- 2H-AlP(10-10) slab, t<sub>film</sub> = 13.4 Å: PET-MAD-S 1.6+D3(BJ) (machine-learned potential) surface energy γ 1.05 J m⁻²
- fluorite-type Al<sub>2</sub>Pt(110) slab, t<sub>film</sub> = 10.4 Å: PET-OMAD-S (machine-learned potential) surface energy γ 1.45 J m⁻²
- monoclinic Co<sub>5</sub>Fe<sub>2</sub>(100) slab [C2/m, no. 12], t<sub>film</sub> = 12.2 Å: DFT (PBEsol) surface energy γ 2.72 J m⁻²
- tetragonal As<sub>2</sub>IrLaNi(100) slab [P4/nmm, no. 129], t<sub>film</sub> = 6.5 Å: r2SCAN meta-GGA (remark: doubtful: it includes the strain energy of another functional's geometry) surface energy γ 1.13 J m⁻²
- SnGeSiN4 [P21/m], (010) surface, 4.7 Å film: r2SCAN+D3(BJ) (remark: doubtful: it includes the strain energy of another functional's geometry) surface energy γ 2.35 J m⁻²
- orthorhombic CoFe(010) slab [Cmmm, no. 65], t<sub>film</sub> = 6.0 Å: EAM (force field) surface energy γ 1.78 J m⁻²
- B20 NiSi(001) slab, t<sub>film</sub> = 6.7 Å: DFT (PBEsol) surface energy γ 1.13 J m⁻²
- hexagonal In<sub>3</sub>Sr(0001) slab [P6<sub>3</sub>/mmc, no. 194], t<sub>film</sub> = 7.5 Å: PBE+D3(BJ) (remark: doubtful: it includes the strain energy of another functional's geometry) surface energy γ 0.71 J m⁻²
- tetragonal GeSiW(100) slab [I4mm, no. 107], t<sub>film</sub> = 6.5 Å: DFT-LDA (remark: doubtful: it includes the strain energy of another functional's geometry) surface energy γ 2.69 J m⁻²
- fct FePt(110) slab, t<sub>film</sub> = 9.5 Å: MEAM (force field) surface energy γ 2.76 J m⁻²
- orthorhombic Ge<sub>6</sub>NbTa<sub>2</sub>(001) slab [C222, no. 21], t<sub>film</sub> = 20.4 Å: SevenNet-0 (machine-learned potential) surface energy γ 1.10 J m⁻²
- Nb2CN [R-3m], (11-20) surface, 6.3 Å film: PET-OMAD-S (machine-learned potential) surface energy γ 2.86 J m⁻²
- MgZnO2 [Pmc21], (010) surface, 5.6 Å film: revPBE+D3(BJ) (remark: doubtful: it includes the strain energy of another functional's geometry) surface energy γ 1.69 J m⁻²
- InScO3 [R3c], (11-20) surface, 10.8 Å film: MACE-MPA-0 (machine-learned potential) surface energy γ 1.32 J m⁻²
- Cd3 S1 Se1 Te1(010) surface [Cm, No. 8], 4.3 Å thick: AM05 surface energy γ 0.24 J m⁻²
- orthorhombic GeNiPtSi(010) slab [Pmn2<sub>1</sub>, no. 31], t<sub>film</sub> = 10.8 Å: DFT (PBE) (remark: doubtful: it includes the strain energy of another functional's geometry) surface energy γ 1.30 J m⁻²